Relaxed structures from a DFT study of the reaction TiCpCl3* → TiCpCl2* + Cl* on Al-terminated γ-TiAl(110) precovered with 7.3 CH3 per nm²

They can include metastable forms and reference structures, such as a clean host or a free molecule. Learned potentials proposed many of the starting structures, and made any amorphous part.

A slab (Al48C10H30Ti36), relaxed in rev-vdW-DF2 with the first 48 atoms held:
124
Lattice="12.1905 0 0 -4.0635 11.2331 0 0 0 27.5" pbc="T T F"
Al 0 1.404 6
Al 4.064 1.404 6
Al 8.127 1.404 6
Al 0 4.212 6
Al 4.064 4.212 6
Al 8.127 4.212 6
Al 0 7.021 6
Al 4.064 7.021 6
Al 8.127 7.021 6
Al 0 9.829 6
Al 4.064 9.829 6
Al 8.127 9.829 6
Ti 2.032 0 7.404
Ti 6.095 0 7.404
Ti 10.159 0 7.404
Ti 2.032 2.808 7.404
Ti 6.095 2.808 7.404
Ti 10.159 2.808 7.404
Ti -2.032 5.617 7.404
Ti 2.032 5.617 7.404
Ti 6.095 5.617 7.404
Ti -2.032 8.425 7.404
Ti 2.032 8.425 7.404
Ti 6.095 8.425 7.404
Al 0 1.404 8.808
Al 4.064 1.404 8.808
Al 8.127 1.404 8.808
Al 0 4.212 8.808
Al 4.064 4.212 8.808
Al 8.127 4.212 8.808
Al 0 7.021 8.808
Al 4.064 7.021 8.808
Al 8.127 7.021 8.808
Al 0 9.829 8.808
Al 4.064 9.829 8.808
Al 8.127 9.829 8.808
Ti 2.032 0 10.212
Ti 6.095 0 10.212
Ti 10.159 0 10.212
Ti 2.032 2.808 10.212
Ti 6.095 2.808 10.212
Ti 10.159 2.808 10.212
Ti -2.032 5.617 10.212
Ti 2.032 5.617 10.212
Ti 6.095 5.617 10.212
Ti -2.032 8.425 10.212
Ti 2.032 8.425 10.212
Ti 6.095 8.425 10.212
Al -0.002 1.402 11.622
Al 0.006 4.208 11.589
Al 8.149 4.191 11.644
Al -0.009 7.019 11.649
Al 4.068 7.006 11.599
Al 8.133 7.05 11.582
Al 4.069 9.84 11.601
Al 8.132 9.84 11.607
Al 4.052 1.407 11.684
Al 8.145 1.397 11.674
Al 4.056 4.207 11.67
Al -0.018 9.836 11.665
Ti 1.968 0.016 13.049
Ti 1.975 2.795 13.049
Ti 6.118 2.829 13.025
Ti 6.148 5.658 12.955
Ti 10.127 5.654 12.981
Ti 2.043 8.362 12.957
Ti -2.047 8.455 13.036
Ti 6.081 8.451 13.015
Ti 2.031 11.215 12.988
Ti 10.205 0.028 13.101
Ti 10.214 2.768 13.059
Ti 2.018 5.584 13.067
Al -0.128 4.239 14.26
Al 4.126 7.028 14.274
Al 8.1 7.043 14.255
Al 3.998 9.798 14.268
Al 8.041 9.801 14.339
Al 0.039 7.032 14.538
Al 4.214 1.42 14.583
Al 8.025 4.274 14.61
Al 0.093 1.401 14.734
H 9.417 2.335 14.819
H 9.463 0.486 14.884
C 10.126 1.431 14.876
H -1.449 8.945 14.93
H 2.467 3.261 14.974
C 1.823 4.206 14.971
H 2.52 5.114 14.991
C -2.149 9.854 14.959
H -1.499 10.789 14.954
Al 6.996 1.368 15.099
Al 5.173 4.208 15.06
Al 1.294 9.888 15.126
H 10.363 1.47 15.949
H 1.475 4.203 16.023
H -2.459 9.831 16.023
C -0.246 6.676 16.51
C 3.866 1.414 16.586
C 8.483 4.445 16.575
C 0.339 1.429 16.735
H -0.829 5.753 16.662
H 9.384 3.858 16.82
H 8.715 5.496 16.814
H 3.322 0.515 16.91
H 3.272 2.29 16.886
C 7.606 1.197 16.992
C 4.796 4.642 16.962
H 0.714 6.572 17.043
H -0.812 7.487 16.995
H 1.383 1.379 17.062
C 1.119 9.637 17.082
H -0.196 0.579 17.197
H 4.8 1.448 17.164
H 8.504 1.791 17.208
H -0.097 2.348 17.171
H 7.672 4.12 17.245
H 3.728 4.809 17.174
H 5.338 5.567 17.221
H 7.821 0.148 17.251
H 1.657 8.726 17.386
H 0.077 9.536 17.422
H 5.145 3.843 17.634
H 1.56 10.493 17.613
H 6.822 1.553 17.68
